{"compound": "diffusion of the pair of substitutional S and a vacancy on Ni sites along the Σ9 (221)[1-10] symmetric tilt grain boundary in CsCl-type NiAl", "method": "RPBE", "remark": "not checked against measurements", "segregation energy from the same defect in bulk NiAl (negative if bound) [eV]": -1.20}